First-principles data

the Cd-Al compound Cd$_{3}$Al [P4/mmm, No. 123] (on the lattice of Ga3Al) was studied in DFT (PBE), where its mean density of states in a window of roughly ±0.2 eV centred on E$_{F}$ equals 0.364 states/eV per atom.

sodium scandium arsenide (Na$_{3}$ScAs$_{2}$) [Cmmm, No. 65] was studied in r2SCAN meta-GGA (remark: doubtful), where its mean density of states in a window of roughly ±0.2 eV centred on E$_{F}$ equals 0.282 states/eV per atom.